Computed values

crystal  space group  functional  lightness (L*)  CIELAB a*  CIELAB b* (+ yellow, − blue)  CIELAB chroma C*
W4TaSi10  I4/mmm  DFT (r2SCAN)  74  0.00  -5  5
Ba2Ca6Pt  Fm-3m  DFT (r2SCAN)  82  -8  11  13
Co3Zr7  P63mc  DFT (r2SCAN)  82  -1  3  3
GaCa  Pnma  DFT (r2SCAN)  75  3  5  6
LuPbH  P-6m2  DFT (r2SCAN)  77  -2  -4  4
AgPd2Y  P4/mmm  DFT (r2SCAN)  78  2  3  4
InZn12  I4/mmm  DFT (r2SCAN)  95  0.00  1  1
Pt2NiMg  P4/mmm  DFT (r2SCAN)  82  3  7  7